{"compound": "gaseous Ir(Me-amd)(cod)", "system": "Me-amd: N,N'-dimethylacetamidinato, cod: 1,5-cyclooctadiene", "method": "ωB97M-V//PBE0-D3(BJ)", "ground-state spin multiplicity": 1}
{"compound": "nitrided SiO2 layer on the basal faces of 4H-SiC", "system": "interstitial H (charge 0; spin moment 1 μB; 1.0 Å into the amorphous SiO2 from the interface at the C face (000-1) of 4H-SiC; nearest its centre are H at 0.0 Å, O at 1.0 Å and O at 1.7 Å) in a stack", "method": "PBEsol on HSE06 geometries", "remark": "atoms' shifts narrowly missed their lab check; one small model of the interface; the H stays a proton, with its electrons on the stack's own atoms", "initial-state O 1s binding-energy shift caused by the defect (one atom 1.0 Å from the defect's centre) [eV]": -0.71, "initial-state O 1s binding-energy shift caused by the defect (one atom 1.7 Å from the defect's centre) [eV]": 0.56, "initial-state Si 2p binding-energy shift caused by the defect (one atom 2.3 Å from the defect's centre) [eV]": -0.51, "initial-state Si 2p binding-energy shift caused by the defect (one atom 2.5 Å from the defect's centre) [eV]": 0.27, "initial-state C 1s binding-energy shift caused by the defect (one atom 2.6 Å from the defect's centre) [eV]": -1.64, "initial-state O 1s binding-energy shift caused by the defect (one atom 2.6 Å from the defect's centre) [eV]": 0.29}
{"compound": "MgO", "space_group": "Fm-3m", "system": "Sr on Mg's site, neutral, 1e20 defects/cm³, 300 K, relaxation-time approximation", "method": "PBEsol (partly with r2SCAN force constants) + T-matrix and Boltzmann transport", "remark": "the same calculation in r2SCAN missed its lab check", "phonon frequency (below which 50% of the heat is carried) [THz]": 6.2, "phonon mean free path (below which 50% of the heat is carried) [nm]": 24}
{"compound": "4H-SiC", "space_group": "P63mc", "system": "C_{Si}–H_{i}, 4H polytype, charge 0, spin 1/2, on the hexagonal site of Si, about Cs symmetry, nucleus: C with 1 H at 1.09 Å and 3 Si at 1.85 Å, 2.74 Å from the atom with the most spin", "method": "HSE", "isotropic ¹³C hyperfine coupling a [MHz]": 44.9, "axial ¹³C hyperfine coupling b (A∥ = a + 2b) [MHz]": 6.00, "net spin on the atom (in its Voronoi cell) [electrons]": 0.049, "net s spin on the atom (in its PAW sphere) [electrons]": 0.007, "net p spin on the atom (in its PAW sphere) [electrons]": 0.032}
{"compound": "hexagonal GaN", "space_group": "P63mc", "system": "WZ, isotropic in-plane tensile strain in (0001), out-of-plane σzz = 0", "method": "RPBE", "remark": "not checked against measurements", "ideal biaxial strength (first peak of the true stress) [GPa]": 27.4, "engineering biaxial strain at the peak stress [%]": 16}
{"compound": "adsorbed SiH4 on a bare monoclinic HfO2 (-111) surface", "system": "non-dissociative adsorption, θ = 0.76 nm⁻²", "method": "RPBE-D3//r2SCAN+rVV10", "remark": "not checked against measurements; at best metastable, as a reacted form is lower in r2SCAN+rVV10", "adsorption energy (negative if bound) [eV]": -0.36}
{"compound": "bare AlN(10-10)", "system": "surface N atom (bonded to 3 Al, and to C of the adsorbate; 0.1 Å above the adsorbate-free surface's top heavy atom) beside reacted acetylacetone (enol) (split into C5H7O2 (on Al and N) and H (on N)), coverage 1.08 per nm²", "method": "r2SCAN on r2SCAN+rVV10 geometries", "remark": "other products may be lower", "Bader charge of N (ground state) [e]": -1.93, "Bader charge of N (with the core hole, counting its charge) [e]": -1.53}
{"compound": "bare CoSi2(111), ending in a Si-Co-Si trilayer", "system": "Co atom (bonded to 3 C and N, and to Si of the surface) of intact adsorbed Co(CO)3(NO), coverage 0.91 per nm²", "method": "PBEsol ΔSCF on r2SCAN+rVV10 geometries", "remark": "its lab check passed, but had no case like this; at best metastable, as a reacted form is lower; less sure for a transition metal in a compound", "core-level Co 2p3/2 binding-energy shift (relative to the substrate's own line) [eV]": 1.25}
{"compound": "α-cristobalite SiO2(101) with 4.9 Q3 silanols (single Si-OH) per nm²", "system": "reaction O-SiPh(OMe)2* + H2O → O-SiPh(OH)(OMe)* + MeOH (co-reactant's ligand exchange; following O-H* + SiPh(OMe)3 → O-SiPh(OMe)2* + MeOH; the grafted Si is bonded to one O of the surface), surface supercell of 1.63 nm²", "method": "transition-state theory on r2SCAN+rVV10", "remark": "this method missed its lab check on barriers; a higher saddle may lie on the way", "log10 of the rate constant of crossing the barrier in s⁻¹ (from the adsorbed state, 300 °C)": 1.3, "log10 of the rate constant of crossing the barrier in s⁻¹ (from the adsorbed state, 400 °C)": 2.7}
{"compound": "a-InGaZnO4 at a low density of 4.75 g/cm³", "system": "O atom (bonded to 2 In and 2 Ga; 3.91 Å from the defect) at interstitial H (charge -1; as H on metal; nearest metals Ga at 1.6 Å, In at 2.9 Å, Zn at 2.9 Å, In at 3.1 Å and Zn at 3.1 Å)", "method": "r²SCAN", "remark": "not checked against measurements; a learned potential made the glass; the structure isn't a minimum in HSE06; usually not the lowest form at this charge; includes a lasting rearrangement of the glass; without the cell's charged background, about 0.2 eV higher per unit of positive charge; with the core hole its sign may differ", "initial-state O 1s binding-energy shift (relative to its element's mean in the defect-free film) [eV]": 0.88, "initial-state O 1s binding-energy shift (relative to the same atom without the defect) [eV]": -0.18}
{"compound": "CH2CHCHCH2(ads) → CH2CHCCH2(ads) + H(ads) on the Rh(211) surface", "method": "optB88-vdW//rev-vdW-DF2", "remark": "the same calculation in rev-vdW-DF2 missed its lab check", "activation barrier from the adsorbed reactant [eV]": 1.02, "energy of the transition state relative to the gas-phase reactant [eV]": -1.77}
{"compound": "In-Ga-O in the amorphous phase (In:Ga at. ratio 1:2)", "system": "Ga atom (bonded to 4 O; 3.20 Å from the defect) at interstitial H (charge -1; as H on metal; nearest metals Ga at 1.5 Å, In at 3.0 Å, In at 3.0 Å, Ga at 3.1 Å and Ga at 3.2 Å)", "method": "HSE06 on r2SCAN geometries", "remark": "such values missed their lab check; a learned potential made the glass; usually not the lowest form at this charge", "quadrupole coupling C_Q of ⁷¹Ga [MHz]": 15.5}
{"compound": "regular Al-O bond near the interface of Al2O3 on Ga-terminated GaAs(001)", "system": "1.2 Å into the amorphous Al2O3 from interface 1, the upper cation-terminated (001) face of GaAs against Al2O3, total charge 0, reaction: Al-O + H2 → Al-H + H-O", "method": "r2SCAN+rVV10", "remark": "one path at one site in one model; not checked against measurements", "energy of the initial state relative to the neutral site alone and H2 in the gas [eV]": 0.48, "energy of the transition state relative to the neutral site alone and H2 in the gas [eV]": 1.26, "energy of the final state relative to the neutral site alone and H2 in the gas [eV]": 1.01}
{"compound": "third intermediate in the aqueous cleavage of the Si-O bond of Si(OH)2F-OSi(OH)3 (a cluster model of SiO2) by water (helped by NH4⁺)", "system": "3 further explicit waters, etchant at 1 mol/L, associative path; at this point: adduct", "method": "ωB97M-V/SMD//B3LYP-D4", "Si-O Wiberg bond order (bond to the leaving group)": 0.36, "intrinsic atomic orbital charge on the central Si [e]": 1.93, "intrinsic atomic orbital charge on the leaving O [e]": -0.87}
{"compound": "Si–N bond scission by aqueous HF/CH3COOH in the SiN_x model cluster Si(NH2)2(OH)-NHSiH3", "system": "associative mechanism, 3 additional explicit waters, preformed etchant complex at 1 mol/L", "method": "PBE0-D3(BJ)/SMD//B3LYP-D4", "remark": "this method missed its lab check", "Gibbs energy of the reactant complex relative to the separated reactants (25 °C) [kJ/mol]": -26.2, "Gibbs energy of the first transition state relative to the separated reactants (Si-F forms, 25 °C) [kJ/mol]": 2.0, "Gibbs energy of the first intermediate relative to the separated reactants (adduct, 25 °C) [kJ/mol]": -49.0, "Gibbs energy of the second intermediate relative to the separated reactants (adduct, 25 °C) [kJ/mol]": -69.1, "Gibbs energy of the third transition state relative to the separated reactants (Si-O forms, 25 °C) [kJ/mol]": -32.7, "Gibbs energy of the third intermediate relative to the separated reactants (adduct, 25 °C) [kJ/mol]": -53.8}
{"compound": "the aqueous conversion of [Ce(C2H5NO2)(OH)(H2O)5]³⁺ (distorted dodecahedral, singlet, ligand bound by 2 carboxyl O, protonated at amine N) to [Ce(C2H5NO2)(OH)(H2O)6]³⁺ (tricapped trigonal prismatic, singlet, ligand bound by 2 carboxyl O, protonated at amine N)", "system": "balanced by liquid water; ligand, in any protonation state: glycinate", "method": "r2SCAN-D4/SMD//B3LYP-D4 with no outer waters", "remark": "not checked against measurements", "standard Gibbs energy change at 25 °C [kJ/mol]": 0.7}